Calculated properties

Within r2SCAN meta-GGA, BaPdSn₃ (I4mm) is found to have a volumetric mass density of 7.29 g/cm³, an E_hull (compound itself excluded from the hull) of -55 meV/atom, an atomization energy per atom of 3.86 eV/atom and a density of states at the Fermi level of 0.35 per eV per atom.
LaAl₃P₄ (Ama2) was studied in r2SCAN meta-GGA, where its volumetric mass density equals 3.36 g/cm³, its E_hull (compound itself excluded from the hull) equals 291 meV/atom and its atomization energy per atom equals 4.25 eV/atom.
NaMg2Se2Cl (Pmc21) (no spin) was studied in r2SCAN meta-GGA, where its volumetric mass density equals 2.70 g/cm³ and its atomization energy per atom equals 3.44 eV/atom.
HgBeAl2Te5 (P1) was studied in r2SCAN meta-GGA, where its volumetric mass density equals 5.46 g/cm³, its E_hull (compound itself excluded from the hull) equals 28 meV/atom and its atomization energy per atom equals 2.98 eV/atom.
KNbMoO6 (Pmn21) was studied in r2SCAN meta-GGA, where its volumetric mass density equals 4.18 g/cm³ and its atomization energy per atom equals 5.78 eV/atom.
Within r2SCAN meta-GGA, K3CdGa8 (I-4m2) is found to have a volumetric mass density of 4.38 g/cm³, an E_hull (compound itself excluded from the hull) of 34 meV/atom, an atomization energy per atom of 2.38 eV/atom and a density of states at the Fermi level of 0.28 per eV per atom.
Within r2SCAN meta-GGA, NH₄In₂Br₃ (P2) is found to have a volumetric mass density of 4.11 g/cm³, an E_hull (compound itself excluded from the hull) of 22 meV/atom and an atomization energy per atom of 2.92 eV/atom.
Within r2SCAN meta-GGA, LiCaSb (Pnma) is found to have a volumetric mass density of 3.80 g/cm³, an E_hull (compound itself excluded from the hull) of -85 meV/atom and an atomization energy per atom of 3.18 eV/atom.
Within r²SCAN+rVV10, CsYbBr3 (Pm-3m) is found to have a volumetric mass density of 5.02 g/cm³, an E_hull (compound itself excluded from the hull) of -27 meV/atom and an atomization energy per atom of 3.67 eV/atom.
Experiment gives Mg2B2O5 (P-1) a density of 2.92 g/cm³ (triclinic). Within r²SCAN+rVV10, magnesium pyroborate (P-1) is found to have a volumetric mass density of 2.95 g/cm³, an E_hull (compound itself excluded from the hull) of -16 meV/atom and an atomization energy per atom of 6.28 eV/atom.
NaNb2S4 (Pmm2) was studied in r²SCAN+rVV10, where its volumetric mass density equals 3.98 g/cm³, its E_hull (compound itself excluded from the hull) equals 16 meV/atom, its atomization energy per atom equals 5.25 eV/atom and its density of states at the Fermi level equals 0.38 per eV per atom.
GeBrCl (Pmm2) was studied in optB86b-vdW, where its volumetric mass density equals 3.78 g/cm³ and its E_hull (compound itself excluded from the hull) equals 135 meV/atom.